First-principles data

With r²SCAN+SOC, we obtain for MoPtAu (Cmmm) a N(E) within ~0.2 eV of E_F of 0.696 states/eV per atom.
Calculations on β-molybdenum digermanide (I4/mmm) ([110] axis strained by +1.6%, remaining dimensions unchanged) with LDA (VWN) yield a N(E) within ~0.2 eV of E_F of 0.248 states/eV per atom and a mean Fermi velocity ⟨v_F⟩ of 3.773 10⁵ m/s.
With LDA, we obtain for Pu2Co (P-62m) ((0001) plane strained biaxially by +3.6%) a N(E) within ~0.2 eV of E_F of 3.716 states/eV per atom, a spin polarization near E_F of 69.00 % and a maximum spin magnetic moment on a single atom of 4.750 Bohr magnetons.
Calculations on delafossite RhPdO2 (uniaxially strained by -1.6% along [0001]) with HSE yield a N(E) within ~0.2 eV of E_F of 0.090 states/eV per atom.
Calculations on VZnGa (P6_3/mmc) with PBEsol+SOC yield a N(E) within ~0.2 eV of E_F of 0.646 states/eV per atom, a maximum spin magnetic moment on a single atom of 0.984 Bohr magnetons and a magnitude of the largest atomic orbital magnetic moment of 0.016 Bohr magnetons.
With r²SCAN, we obtain for In3Ga2P5 (R-3m) a N(E) within ~0.2 eV of E_F of 0.457 states/eV per atom.
Calculations on NbTi2SSe5 (P3m1) ((0001) plane strained biaxially by +2%) with rev-vdW-DF2 yield a N(E) within ~0.2 eV of E_F of 0.465 states/eV per atom, a strain energy E_s of 7.148 meV atom⁻¹ and a mean in-plane normal stress in the tension-positive convention of 2.632 GPa.
With r²SCAN, we obtain for Cu2AuIn4 (C2/m) a N(E) within ~0.2 eV of E_F of 0.356 states/eV per atom, a polycrystalline shear modulus in the Voigt-Reuss-Hill approximation of 27.81 GPa, a modulus of elasticity (Hill average) of 74.64 GPa, a Hill-averaged Poisson ratio of 0.342, a longitudinal acoustic velocity (polycrystalline average) of 3.580 km/s and an isotropic aggregate V_S of 1.755 km/s.
Calculations on SrCuO2 (P4/mmm) (keeping the SrAgO2 lattice) with GGA-PBEsol yield a N(E) within ~0.2 eV of E_F of 0.348 states/eV per atom, a mean Fermi velocity ⟨v_F⟩ of 4.019 10⁵ m/s, a polycrystalline shear modulus in the Voigt-Reuss-Hill approximation of 41.77 GPa, a modulus of elasticity (Hill average) of 102.9 GPa, a C11 of 114.2 GPa and a C12 of 78.80 GPa.
Calculations on C2Si3 (Imma) (at 3 GPa) with LAK yield a N(E) within ~0.2 eV of E_F of 0.160 states/eV per atom.
With BEEF-vdW, we obtain for CrRh2Te4 (C2/m) ((100) plane strained biaxially by -2%) a N(E) within ~0.2 eV of E_F of 0.646 states/eV per atom, a spin polarization near E_F of -6.90 % and a maximum spin magnetic moment on a single atom of 2.735 Bohr magnetons.
Calculations on FeB-type zirconium monogermanide (at a pressure of 2 GPa) with GGA-PBEsol yield a N(E) within ~0.2 eV of E_F of 0.233 states/eV per atom.
With BEEF-vdW, we obtain for Pd2CuSn (Fm-3m) a N(E) within ~0.2 eV of E_F of 0.406 states/eV per atom and a mean Fermi velocity ⟨v_F⟩ of 8.755 10⁵ m/s.
Calculations on Si3Ge6C (R3m) with LDA yield a N(E) within ~0.2 eV of E_F of 0.061 states/eV per atom.
Calculations on La2PdZnSb2O2 (P-4m2) (keeping the La2PdZnAs2O2 lattice) with r²SCAN yield a N(E) within ~0.2 eV of E_F of 0.396 states/eV per atom.
Measurements on Fe2O3 (hematite, R-3c) at ambient pressure find an ordered moment of 4.9 μB (for Fe, bulk). With HLE17, we obtain for alpha-iron(III) oxide (R-3c) (at a pressure of 10 GPa) (remark: doubtful: the result may owe much to the strain of another method's geometry) a N(E) within ~0.2 eV of E_F of 0.647 states/eV per atom, a spin polarization near E_F of 4.91 % and a maximum spin magnetic moment on a single atom of 3.967 Bohr magnetons.